First-principles data

Compound & Symmetry & Case & Functional & Result \\
\hline
Cs$_{3}$La$_{3}$S$_{3}$Te$_{2}$Se & Cm & - & HISS & computed bandgap 2.8 eV \\
In$_{2}$Al$_{2}$PN$_{3}$ & P3m1 & - & r2SCAN & mass per unit volume 4.825 g/cm3; avg. NN distance r$_{NN}$ 2.078 Å; a-axis lattice constant 3.500 Å; unit cell dimension c 11.57 Å; average nearest-neighbor distance at the 4-coordinate N site 2.114 Å \\
Ba$_{2}$TiS$_{2}$Se$_{2}$ & I4/mmm & - & PBEsol & mean atomic volume 26 Å³ per atom \\
Ga2Al3P3As2 & Imm2 & - & HSE06 & computed smallest valence-to-conduction band gap at the same k-point 2.237 eV \\
BaLa$_{2}$ZnSe$_{5}$ & I4/mcm & - & r2SCAN & mean atomic volume 27 Å³ per atom \\
Zr3TiO8 & P-43m & -1.6% biaxial strain in the (001) plane & SevenNet-l3i5 (machine-learned potential) & mean atomic volume 11 Å³ per atom \\
MgAu$_{2}$Al & Fm$\bar{3}$m & - & r2SCAN+rVV10 & mean atomic volume 16 Å³ per atom \\
Ti3Au2Ga & P4/mmm & on the lattice of Ti3Pt2Ga & r2SCAN & electron-phonon resistivity at 300 K 22 μΩ·cm \\